First-principles data

formula	system	theory	remark	energy change on ligand uptake [eV]
fluorinated m-HfO$_2$($\bar{1}$11), F areal density 18.3 × 10¹⁴ cm⁻²	reaction Hf* + F* + SiCl4(g) → HfCl* + SiFCl3(g) at a top Hf atom (originally bonded to 6 F; already out on the surface, 6.3 Å from its lattice site), in a rebuilt form of the surface, 1.31 nm² cell	rev-vdW-DF2//r²SCAN+rVV10	not checked against measurements; the surface has many rebuilt forms, and lower ones may exist; the surface is metastable, as it has a lower form	-0.23
SnF4(001)	reaction Sn(OCH3)2* + F* + CH3OH(g) → Sn(OCH3)3* + HF(g) at a top Sn atom (originally bonded to 6 F), 1.65 nm² cell	RPBE//r²SCAN+rVV10	not checked against measurements	0.49